At the r2SCAN+rVV10 level, H₂(ads) on bare monoclinic-phase HfO₂(1̄11) (molecularly adsorbed at 0.76 per nm²) shows an E_slab+ads − E_slab − E_ads,free of -0.21 eV.
According to r2SCAN with semicore states, a Ga atom (bonded to 5 O at 1.91 to 2.19 Å) in low-density amorphous structure of InGaZnO₄ at 5.53 grams per cubic centimetre (pristine, quenched model 2) (remark: such values missed their lab check; a learned potential made the glass) has a NQCC C_Q for Ga-71 of 10.5 MHz.
At the transition-state theory on ωB97M-V//r2SCAN+rVV10 level, the reaction O-[C8H11O2Si]* + Ru(EtCp)2 → O-Ru(EtCp)* + [C8H11O2Si]EtCp (Ru(EtCp)2 = bis(ethylcyclopentadienyl)ruthenium) at a full inhibitor layer of trimethoxy(phenyl)silane (bound by SiPh(OMe)3 + H* → SiC8H11O2* + CH4O; 2.1 per nm²) on a-SiO₂ with a surface OH coverage of 4.1 per nm² (supercell area 1.45 nm², p_gas = 10 Pa) (remark: not checked against measurements; a higher saddle may lie on the way; from a constrained structure, not a true saddle; one patch of a glass that a learned potential made; the slab has a lower form; with estimated vibrations) shows a log10(k/s⁻¹) from the adsorbed state at 250 °C of -27.3.